hybrid DFT (HSE06) run on Ga2Hg3ZnV2 (Fmmm) finished: DOS within ~0.4 eV of EF = 0.268 states/eV per atom, Voigt–Reuss–Hill shear modulus = 49.25 GPa, Young's modulus E in the Hill approximation = 129.4 GPa, highest phonon frequency at q = 0 for the cell used in the calculation = 236.0 1/cm, ΔE_mix vs. P4/mmm VZn2Ga and P4/mmm VHg2Ga = 21.96 meV atom⁻¹, Voigt-Reuss-Hill Poisson ratio ν_VRH = 0.314
DFT (r2SCAN) run on Nb3B2 (P4/mbm), N substituting for B, 1 of 12 replaced finished: DOS within ~0.4 eV of EF = 0.274 states/eV per atom
vdW-DF run on Al4RhIr2Ca (R-3m), Ru substituting for Ir, 12.5% Ru substitution finished: DOS within ~0.4 eV of EF = 0.263 states/eV per atom
PBEsol+SOC run on Fe6MgP4 (P-6m2), O substituting for P (6-fold site), 1 of 12 replaced (remark: doubtful: the cells may be in different spin or electronic states, so their differences needn't come from the stated change) finished: DOS within ~0.4 eV of EF = 0.925 states/eV per atom, total spin magnetic moment of the cell = 19.27 μB, largest single-site spin moment (m_max) = 2.100 μB
hybrid DFT (HSE06) run on MoTi4C5 (R-3m), Si substituting for C (site 1 of 3), 1 of 20 replaced finished: DOS within ~0.4 eV of EF = 0.190 states/eV per atom
DFT (r2SCAN) run on InGa2Te4 (I-4) (remark: doubtful: this method may have relaxed the cell to another structure than the given one) finished: DOS within ~0.4 eV of EF = 0.309 states/eV per atom
SOGGA run on TiHf5Si4 (P4/m) finished: DOS within ~0.4 eV of EF = 0.711 states/eV per atom, ΔE_mix vs. P4/mbm Hf3Si2 and P4/mbm Ti3Si2 = 4.385 meV atom⁻¹
DFT (PBEsol) run on Al11Cu (C2/m) finished: DOS within ~0.4 eV of EF = 0.390 states/eV per atom
DFT (LDA) run on AlCu2Rh2Ti3 (Pmm2) finished: DOS within ~0.4 eV of EF = 0.903 states/eV per atom
hybrid DFT (HSE06) run on Rh2ZrHf3 (P4mm), Nb substituting for Zr, 1 of 4 replaced finished: DOS within ~0.4 eV of EF = 0.524 states/eV per atom
DFT (r2SCAN) run on NbSn (Cmcm) finished: DOS within ~0.4 eV of EF = 0.523 states/eV per atom
DFT (r2SCAN) run on Au4RhBa8 (R-3m), Pt substituting for Au (site 1 of 2), 1 of 8 replaced finished: DOS within ~0.4 eV of EF = 0.708 states/eV per atom
hybrid DFT (HSE06) run on V2CuAl (P4/mmm), neutral Al-on-Cu antisite, 32-atom cell finished: DOS within ~0.4 eV of EF = 0.541 states/eV per atom
DFT (PBEsol) run on AlPd2Sr (P63/mmc), neutral antisite Pd on the Al sublattice, calculated in a cell of 32 atoms finished: DOS within ~0.4 eV of EF = 0.437 states/eV per atom
DFT (LDA) run on CrMo2NbN4 (P3m1) finished: DOS within ~0.4 eV of EF = 0.525 states/eV per atom
hybrid DFT (HSE06) run on PdRhY2 (P4/mmm) finished: DOS within ~0.4 eV of EF = 0.476 states/eV per atom
hybrid DFT (HSE06) run on In4Mg4Ba5 (P-1), neutral interstitial H, calculated in a cell of 26 atoms finished: DOS within ~0.4 eV of EF = 0.662 states/eV per atom
OFR2 run on Mo3W5 (Pmm2), neutral missing W atom (site 1 of 5), calculated in a cell of 32 atoms finished: DOS within ~0.4 eV of EF = 0.543 states/eV per atom
MN15-L run on BaZnGa (P-6m2) finished: DOS within ~0.4 eV of EF = 0.880 states/eV per atom
BEEF-vdW run on Zn3Rh2MgSi2 (P3m1), Bi substituting for Si (site 1 of 2), 1 of 8 replaced finished: DOS within ~0.4 eV of EF = 0.228 states/eV per atom
hybrid DFT (HSE06) run on Pd3Rh (Pm-3m), neutral interstitial H, calculated in a cell of 32 atoms finished: DOS within ~0.4 eV of EF = 1.025 states/eV per atom
DFT (PBEsol) run on AgMg3Ca2 (P63/mmc), Hg substituting for Ag, 1 of 6 replaced finished: DOS within ~0.4 eV of EF = 0.619 states/eV per atom
DFT (r2SCAN) run on NiSrS3 (P63/mmc) finished: DOS within ~0.4 eV of EF = 0.392 states/eV per atom
DFT (PBEsol) run on Zn8MoTa3 (P3m1), Ga substituting for Zn (site 1 of 4), 1 of 24 replaced finished: DOS within ~0.4 eV of EF = 0.372 states/eV per atom